DFT results

We ran r2SCAN+rVV10 on the chromium titanium telluride Cr4TiTe8 in P-3m1, No. 164 and found that its μ0M is 0.41 T and its P(EF) is 33 %. We ran r²SCAN on YSc3Ru2 intermetallic in P4/mmm, No. 123 and found that its μ0M is 0.017 T and its P(EF) is 6 %. When CaMoF6 in R-3 is calculated with r2SCAN+U, the μ0M is 0.18 T. When Fe13Co2 in C2/m is calculated with r²SCAN, the μ0M is 2.54 T and the P(EF) is -63 %. We ran r²SCAN on Mn2Ni3Ga intermetallic in P-3m1, No. 164 and found that its μ0M is 1.54 T and its P(EF) is -60 %. We ran r2SCAN+rVV10 on the lithium protactinium neptunium telluride Li4PaNp3Te8 in R-3m, No. 166 and found that its μ0M is 0.35 T and its P(EF) is 100 %. When Pd8Cu2Ag intermetallic in C2/m, No. 12 is calculated with r²SCAN, the μ0M is 0.041 T and the P(EF) is -10 %. We ran r²SCAN on MnFe7 intermetallic in Im-3m, No. 229 and found that its μ0M is 2.67 T and its P(EF) is -57 %.